NaSrCu2ScZrSe6 (P21) by r²SCAN => formation energy from the elements -1.47 eV/atom
BaZn15S16 (P63mc) by r²SCANh => formation energy from the elements -1.07 eV/atom
Ca5EuMn2N6 (Pm) by r²SCAN => formation energy from the elements -1.03 eV/atom
Zn3Al5Re4O11N5 (R3m) by r²SCAN => formation energy from the elements -1.88 eV/atom
B1 calcium telluride by HSE => formation energy from the elements -1.85 eV/atom [experiment: formation enthalpy -65 kcal/mol (NaCl type, 298 K)]
FeB2 (Pmmn) by r²SCAN => formation energy from the elements -0.11 eV/atom
LiGdZn6Ni8(CN)32 (P222) by r²SCAN => formation energy from the elements 0.12 eV/atom
Pd7PtIn2Al2 (Pm) by r²SCAN+rVV10 => formation energy from the elements -0.68 eV/atom